Computed values

Compound & Case & Method & Remark & Mean effective co-ordination number of scandium & avg. bond length (Sc) [Å] & Average net Bader charge per Sc atom [e] & Minimum Sc–Sc separation [Å] & Separation of the closest Sc–V_O pair [Å] & Bond-vector change averaged over bonds far from the dopants [Å] \\
\hline
a free-standing (100) film of 6 cation layers cut from polar orthorhombic (Pca21) Hf0.5Zr0.5O2 & polar axis c, Hf and Zr in alternate planes, 1×2 cell, bare, doped with 2 Sc for Hf and 1 O vacancy per 51 Å² cell, dopants in the second cation layer at the face with the lower vacuum level before doping & r2SCAN+rVV10 & not checked against measurements; the doped film is only metastable & 5.3 & 2.080 & 2.09 & 3.66 & 2.19 & 0.02 \\